Calculated properties

With PBEsol, we obtain for B2CrMo (space group Amm2, no. 38) (remark: without LO-TO splitting) a top zone-centre optical mode of 786 cm⁻¹.
With r2SCAN, we obtain for ZrMo2O8 (zirconium(IV) molybdate) (space group C2/c, no. 15) (-1.6% [010] uniaxial strain) (remark: without LO-TO splitting) a top zone-centre optical mode of 1023 cm⁻¹.
With r2SCAN, we obtain for AuIn (space group Pm-3m, no. 221) (remark: without LO-TO splitting) a top zone-centre optical mode of 74 cm⁻¹.
Calculations on LiMgO3Tl (space group Imm2, no. 44) with PET-OMat-S (machine-learned potential) (remark: without LO-TO splitting) yield a top zone-centre optical mode of 550 cm⁻¹.
Calculations on MgIn2GeO6 (space group R-3) with PBEsol (remark: without LO-TO splitting) yield a top zone-centre optical mode of 671 cm⁻¹.
Calculations on BeHgS2 (space group Pmc21) with HSE06 (remark: without LO-TO splitting) yield a top zone-centre optical mode of 579 cm⁻¹.
Calculations on CdSSeSn (space group P-6m2, no. 187) with rev-vdW-DF2 (remark: without LO-TO splitting) yield a top zone-centre optical mode of 217 cm⁻¹.
Calculations on Al2Se3 (dialuminum triselenide) (space group Imm2, no. 44) with PBEsol (remark: without LO-TO splitting) yield a top zone-centre optical mode of 409 cm⁻¹.
Calculations on ordered HgS0.25Se0.75 (space group Pmmm, no. 47) with PBEsol (remark: without LO-TO splitting) yield a top zone-centre optical mode of 181 cm⁻¹.
Calculations on NaCl-type indium(II) telluride with HSE06 (remark: without LO-TO splitting) yield a top zone-centre optical mode of 80 cm⁻¹.
Calculations on CuNO3 (cuprous nitrate) (space group R-3c, no. 167) with r2SCAN (remark: without LO-TO splitting) yield a top zone-centre optical mode of 1275 cm⁻¹.
With PBEsol, we obtain for Nb4NiPd3Ta4 (space group I4mm, no. 107) (under an applied pressure of 3 GPa) (remark: without LO-TO splitting) a top zone-centre optical mode of 257 cm⁻¹.
With PET-MAD-S 1.6 (machine-learned potential), we obtain for Mo3V2Zr (space group Cmmm, no. 65) (remark: without LO-TO splitting) a top zone-centre optical mode of 259 cm⁻¹.
Calculations on LaO9Sc5 (space group Cm, no. 8) (-1.6% [010] uniaxial strain) with r2SCAN (remark: without LO-TO splitting) yield a top zone-centre optical mode of 682 cm⁻¹.
Calculations on Ti2VAlC2 (space group P3m1) with PBEsol (remark: without LO-TO splitting) yield a top zone-centre optical mode of 699 cm⁻¹.
With PBEsol, we obtain for TeTi3 (space group Pm-3n, no. 223) (remark: without LO-TO splitting) a top zone-centre optical mode of 274 cm⁻¹.
Calculations on Cl6GeTlY (space group P312, no. 149) with r2SCAN (remark: without LO-TO splitting) yield a top zone-centre optical mode of 256 cm⁻¹.
Calculations on CaN2Ta (space group R-3m, no. 166) with HSE06 (remark: without LO-TO splitting) yield a top zone-centre optical mode of 645 cm⁻¹.
With r2SCAN, we obtain for Ba3La (space group P-6m2, no. 187) (in the unit cell of Ba3Sr) (remark: without LO-TO splitting) a top zone-centre optical mode of 72 cm⁻¹.
With PET-OMat-S (machine-learned potential), we obtain for MgPt4Y (space group F-43m, no. 216) (in the unit cell of MgYNi4) (remark: without LO-TO splitting) a top zone-centre optical mode of 396 cm⁻¹.
With r2SCAN, we obtain for Ta2Ti5 (space group I4/mmm, no. 139) (remark: without LO-TO splitting) a top zone-centre optical mode of 236 cm⁻¹.
Calculations on Cd2SSe4TeZn4 (space group P1, no. 1) with r2SCAN (remark: without LO-TO splitting) yield a top zone-centre optical mode of 301 cm⁻¹.
With r2SCAN, we obtain for ordered InP0.4Sb0.6 (space group I-4m2, no. 119) (remark: without LO-TO splitting) a top zone-centre optical mode of 291 cm⁻¹.
With PBEsol, we obtain for ordered AlAs0.6Sb0.4 (space group I-4m2, no. 119) (remark: without LO-TO splitting) a top zone-centre optical mode of 361 cm⁻¹.
With r2SCAN, we obtain for CsGaCdBr6 (space group P312) (remark: without LO-TO splitting) a top zone-centre optical mode of 199 cm⁻¹.
With PBEsol, we obtain for ordered SnSe0.75Te0.25 (space group Pmmm, no. 47) (remark: without LO-TO splitting) a top zone-centre optical mode of 132 cm⁻¹.
With PET-OMat-S (machine-learned potential), we obtain for ordered In0.5Ga0.5As0.5P0.5 (space group P-4m2, no. 115) (-1.5% [001] uniaxial strain) (remark: without LO-TO splitting) a top zone-centre optical mode of 326 cm⁻¹.
Calculations on Ga4HgP4S (space group R3m, no. 160) with PET-OMAD-S (machine-learned potential) (remark: without LO-TO splitting) yield a top zone-centre optical mode of 371 cm⁻¹.
Calculations on AsAuS2 (space group Pm, no. 6) with BEEF-vdW (remark: without LO-TO splitting) yield a top zone-centre optical mode of 408 cm⁻¹.
With PET-OMAD-S (machine-learned potential), we obtain for B33 NiZr (space group Cmcm, no. 63) (remark: without LO-TO splitting) a top zone-centre optical mode of 218 cm⁻¹.
With HSE06, we obtain for BaMgAlSn2 (space group I-4m2) (+0.75% shear strain between [001] and [100]) (remark: without LO-TO splitting) a top zone-centre optical mode of 245 cm⁻¹.
With PET-OMat-S (machine-learned potential), we obtain for MgPd3Au2 (space group P-3m1) (remark: without LO-TO splitting) a top zone-centre optical mode of 227 cm⁻¹.